DFT results

In experiments on TiN (Fm-3m), the formation enthalpy is -80.5 kcal/mol, or -1.75 eV/atom (face-centred cubic). We ran vdW-DF on rock-salt TiN in Fm-3m (remark: doubtful: it includes the strain energy of another functional's geometry) and found that its formation energy is -1.92 eV per atom.